crystal, symmetry, system, method, remark, result
Cs4Bi3O2F15, Pmm2, (100) surface, DFT-r2SCAN, perhaps lowered by a distortion, surface energy per unit area 0.1 J/m²
Ta₃O (tantalum oxide), No. 167, -, DFT-r2SCAN, -, heat of formation -0.9 eV atom⁻¹
KMn₂F₆ (potassium manganese fluoride), No. 225, -, r²SCAN+U, -, modulus of rigidity (G) 37 GPa; elastic modulus (E) 97 GPa
Fe₂P₃O₁₀Cl, No. 31, -, DFT-r2SCAN, -, heat of formation -2.0 eV atom⁻¹
Sc₂W₂C₃ (scandium tungsten carbide), No. 12, without spin polarization, DFT-r2SCAN, -, crystal density 9.05 g/cm3; cohesive energy 7.20 eV atom⁻¹; density of states at the Fermi level 0.277 per eV per atom
CBi, No. 3, -, r²SCAN+rVV10, -, heat of formation 0.0 eV atom⁻¹
VTaO₃F₄, No. 9, -, DFT-r2SCAN, -, heat of formation -3.1 eV atom⁻¹
(111) intermetallic Ni₂FeGa surface, No. 225, -, DFT-r2SCAN, -, electron work function 4.8 eV
BeB₂C₄, No. 8, -, DFT-r2SCAN, -, modulus of rigidity (G) 132 GPa; elastic modulus (E) 319 GPa
Li₂MnS₂ (lithium manganese sulfide), No. 139, -, r²SCAN+rVV10, -, V/N 25 Å³ per atom
Sr₆C (strontium carbide), No. 2, -, DFT-r2SCAN, -, heat of formation -0.1 eV atom⁻¹
ScRu3Au, Pc, -, DFT-r2SCAN, -, total magnetic moment per atom 0.0 μB per atom
Cu3SnO5, Cmcm, -, "the learned potential PET-MAD, at its own relaxed structure and not DFT's", -, mean atomic volume of the MLFF-optimized structure 10.40 Å³ per atom; formation energy ΔE_f with structures relaxed and evaluated by a machine-learned interatomic potential -0.840 eV atom⁻¹; machine-learned force field energy above the hull of competing phases at MLFF-optimised geometries 259 meV per atom
BaAgAs (barium silver arsenide), No. 194, -, DFT-HSE06, -, calculated smallest direct gap 0.69 eV
BaNiInO4, Pnma, -, r²SCAN+U, -, crystal density 6.24 g/cm3; energy relative to competing phases 43 meV per atom
intermetallic Ga₆Bi, No. 166, -, DFT-r2SCAN, -, V/N 26 Å³ per atom